{"formula": "SrCaWMoO8", "sg": "I-4", "xc": "DD-RSH-CAM+SOC", "computed direct gap E_g,dir [eV]": 7.244}
{"formula": "triclinic ordered MnAs₁.₅P₂.₅", "sg": "P1, #1", "xc": "HISS", "computed direct gap E_g,dir [eV]": 2.120}
{"formula": "tetragonal ordered Mg₀.₈Cd₀.₂S", "sg": "I4̄m2, #119", "xc": "TASK", "computed direct gap E_g,dir [eV]": 4.564}
{"formula": "trigonal Li₂TiN₂", "sg": "P3̄m1, #164", "xc": "HSE", "computed direct gap E_g,dir [eV]": 2.631}
{"formula": "cubic ordered Sc₀.₇₅Al₀.₂₅N", "sg": "Pm3̄m, #221", "case": "under 15 GPa", "xc": "HSE", "computed direct gap E_g,dir [eV]": 1.306}
{"formula": "SrO", "sg": "P63/mmc", "xc": "MN12-SX", "computed direct gap E_g,dir [eV]": 4.167, "measured": "SrO (NaCl structure, Fm-3m): smallest direct gap = 5.79 eV (2 K, at X)"}
{"formula": "monoclinic Cu₂CdGeSe₃Te", "sg": "Cm, #8", "xc": "r2SCANh", "computed direct gap E_g,dir [eV]": 0.679}
{"formula": "cubic Fr₂TlInI₆", "sg": "Fm3̄m, #225", "xc": "PBEsol+D3(BJ)-ATM+SOC", "computed direct gap E_g,dir [eV]": 1.141}
{"formula": "orthorhombic Zn₂GeO₄", "sg": "Cmmm, #65", "xc": "MS2", "computed direct gap E_g,dir [eV]": 1.514, "measured": "Zn2GeO4 (R-3): band gap = 4.68 eV"}
{"formula": "tetragonal Sr₃Sc₂O₆", "sg": "I4/mmm, #139", "xc": "HSE", "computed direct gap E_g,dir [eV]": 4.028}
{"formula": "trigonal NaLiTiF₆", "sg": "P312, #149", "xc": "QSGW", "computed direct gap E_g,dir [eV]": 10.97}
{"formula": "trigonal Mg₂ZnO₃", "sg": "P3̄m1, #164", "xc": "DD-r2SCANH", "computed direct gap E_g,dir [eV]": 6.675}
{"formula": "CaRhO6Br", "sg": "P312", "case": "on the lattice of CaRhO6I", "xc": "RS-DDH", "computed direct gap E_g,dir [eV]": 1.481}
{"formula": "monoclinic ordered Cs₁.₅Rb₀.₅LiP", "sg": "Pm, #6", "case": "uniaxially strained by +3% along [100], zero transverse strain", "xc": "AM05", "computed direct gap E_g,dir [eV]": 0.891}
{"formula": "monoclinic BiAsS", "sg": "C2/m, #12", "case": "under 1 GPa", "xc": "HSE06+D3(BJ)", "remark": "doubtful", "computed direct gap E_g,dir [eV]": 0.560}
{"formula": "rhombohedral CsGeF₃", "sg": "R3c, #161", "xc": "r2SCAN+SOC", "computed direct gap E_g,dir [eV]": 4.816}